Calculated properties

When W₄GaGe (space group P4/mmm) is calculated with GGA-PBEsol, the formation energy from the elements is 0.18 eV/atom.

We ran LDA on Hf₃NbPd₂ (space group P4mm) (remark: doubtful: it includes the strain energy of another functional's geometry) and found that its formation energy from the elements is -0.39 eV/atom.

When Nb2WMoC4 (space group P3m1) is calculated with LDA, the formation energy from the elements is -0.22 eV/atom.

We ran r²SCAN on ScCuSe2 (space group Pnma) and found that its formation energy from the elements is -1.29 eV/atom.

When KZnHgGaSe₄ (space group I-4) is calculated with MACE-MPA-0 (machine-learned potential), the formation energy from the elements is -0.58 eV/atom.

When stannite Cu₂ZnGeTe₄ is calculated with r²SCAN+SOC (remark: doubtful: it includes the strain energy of another functional's geometry), the formation energy from the elements is -0.22 eV/atom.

When Y2Ta2GeSi (space group P4mm) is calculated with r²SCAN, the formation energy from the elements is -0.67 eV/atom.

When Pt₅GeSi₃ (space group Amm2) is calculated with r²SCAN, the formation energy from the elements is -0.31 eV/atom.

We ran r²SCAN on SrPb₂Br₅Cl (space group Cm) and found that its formation energy from the elements is -1.67 eV/atom.

When ScSeF (space group C2/m) is calculated with SevenNet-l3i5+D3(BJ) (machine-learned potential), the formation energy from the elements is -2.59 eV/atom.

When Cd4Zn3S6Se (space group R3m) is calculated with GGA-PBEsol, the formation energy from the elements is -0.67 eV/atom.

We ran SevenNet-l3i5 (machine-learned potential) on LiScSnPbO₆ (space group R3) and found that its formation energy from the elements is -1.91 eV/atom.

We ran GGA-PBEsol on InAlPAs (space group Pmm2) and found that its formation energy from the elements is -0.34 eV/atom.

When ScOBr (space group C2/m) is calculated with rVV10, the formation energy from the elements is -3.00 eV/atom.

We ran PET-MAD-S 1.6 (machine-learned potential) on Nb₂Mo₃N₅ (space group P-6m2) and found that its formation energy from the elements is -0.79 eV/atom.

When LuTiN₂ (space group R-3m) is calculated with HSE, the formation energy from the elements is -1.77 eV/atom.

When AgGaGeSe₄ (space group I-4) is calculated with WC, the formation energy from the elements is -0.35 eV/atom.

We ran r²SCAN on SrTaIr (space group P4/nmm) and found that its formation energy from the elements is -0.43 eV/atom.

We ran PET-OMat-S (machine-learned potential) on CaCuGeSi₂ (space group I4mm) and found that its formation energy from the elements is -0.23 eV/atom.

We ran r²SCAN+SOC on SrCdIn2Ge (space group I4mm) and found that its formation energy from the elements is -0.35 eV/atom.

We ran vdW-DF3-opt1 on Cu2CdPbTe4 (space group I-42m) (remark: doubtful: it includes the strain energy of another functional's geometry) and found that its formation energy from the elements is -0.09 eV/atom.

We ran GGA-PBEsol on YPt₂Li (space group I4/mmm) and found that its formation energy from the elements is -0.85 eV/atom.

We ran LDA on IO₂F (iodyl fluoride) (space group Cc) (remark: doubtful: it includes the strain energy of another functional's geometry) and found that its formation energy from the elements is -0.86 eV/atom.

When SrCaF4 (space group Cmmm) is calculated with r²SCAN+SOC, the formation energy from the elements is -4.13 eV/atom.